DFT results

TaN [P-6m2], free-standing 1.17 nm thick (11-20) film, 8 atomic layers / DFT (r2SCAN) (remark: not checked against measurements; magnetic here, unlike the bulk, perhaps spuriously) / per-atom excess energy E_exc vs. bulk (0 K) 0.386 eV per atom / excess energy normalized by the nominal surface area at 0 K 3.37 J/m^2
Ta [Im-3m], free-standing 0.49 nm diameter [111] nanowire, 3 atoms per repeat / PBEsol on rescaled r²SCAN geometries (remark: not checked against measurements) / per-atom excess energy E_exc vs. bulk (0 K) 2.761 eV per atom / excess energy normalized by the nominal surface area at 0 K 3.05 J/m^2
iridium (Ir) [Fm-3m], free-standing [111] NW (diameter 0.44 nm), 7 atoms per unit cell / DFT (r2SCAN) (remark: not checked against measurements; magnetic here, unlike the bulk, perhaps spuriously) / per-atom excess energy E_exc vs. bulk (0 K) 2.721 eV per atom / excess energy normalized by the nominal surface area at 0 K 3.33 J/m^2
tungsten carbide (WC) [P-6m2], free-standing [10-10] NW (diameter 0.83 nm), 26 atoms per unit cell, composition W13C13 / RPBE on rescaled r²SCAN geometries (remark: not checked against measurements) / per-atom excess energy E_exc vs. bulk (0 K) 1.241 eV per atom / excess energy normalized by the nominal surface area at 0 K 3.88 J/m^2
titanium nitride (TiN) [Fm-3m], free-standing [100] NW (diameter 0.96 nm), 32 atoms per unit cell, composition Ti16N16 / PBEsol on rescaled r²SCAN geometries (remark: not checked against measurements) / per-atom excess energy E_exc vs. bulk (0 K) 0.468 eV per atom / excess energy normalized by the nominal surface area at 0 K 1.91 J/m^2
aluminum (Al) [Fm-3m], free-standing [100] NW (diameter 1.27 nm), 32 atoms per unit cell / PBEsol on rescaled r²SCAN geometries (remark: not checked against measurements) / per-atom excess energy E_exc vs. bulk (0 K) 0.389 eV per atom / excess energy normalized by the nominal surface area at 0 K 1.23 J/m^2
Al3Sc [Pm-3m], free-standing 0.24 nm thick (111) film, 1 atomic layer / PBEsol on rescaled r²SCAN geometries (remark: not checked against measurements) / per-atom excess energy E_exc vs. bulk (0 K) 1.188 eV per atom / excess energy normalized by the nominal surface area at 0 K 1.32 J/m^2
AlPt [P2_13], freestanding 0.73-nm-thick (100)-oriented thin film, 6-atomic-layer slab, Al/Pt termination on both sides, each cut 0.92 Å above the adjacent Al/Pt layer / PBEsol on rescaled r²SCAN geometries (remark: not checked against measurements) / per-atom excess energy E_exc vs. bulk (0 K) 0.404 eV per atom / excess energy normalized by the nominal surface area at 0 K 1.64 J/m^2
nickel disilicide (NiSi2) [Fm-3m], free-standing [100] NW (diameter 1.66 nm), 90 atoms per unit cell, composition Ni30Si60 / RPBE on rescaled r²SCAN geometries (remark: not checked against measurements) / per-atom excess energy E_exc vs. bulk (0 K) 0.222 eV per atom / excess energy normalized by the nominal surface area at 0 K 1.10 J/m^2
cobalt aluminide (CoAl) [Pm-3m], freestanding 0.2-nm-thick (110)-oriented thin film, 1 ML thick / r²SCAN on rescaled PBEsol geometries (remark: not checked against measurements) / per-atom excess energy E_exc vs. bulk (0 K) 1.397 eV per atom / excess energy normalized by the nominal surface area at 0 K 1.99 J/m^2
W [Im-3m], free-standing 0.44 nm diameter [100] nanowire, 3 atoms per repeat / RPBE on rescaled r²SCAN geometries (remark: not checked against measurements) / per-atom excess energy E_exc vs. bulk (0 K) 3.038 eV per atom / excess energy normalized by the nominal surface area at 0 K 3.29 J/m^2
IrAl [Pm-3m], free-standing 0.83 nm diameter [100] nanowire, 12 atoms per repeat, as Al6Ir6 / DFT (r2SCAN) (remark: not checked against measurements) / per-atom excess energy E_exc vs. bulk (0 K) 1.041 eV per atom / excess energy normalized by the nominal surface area at 0 K 2.57 J/m^2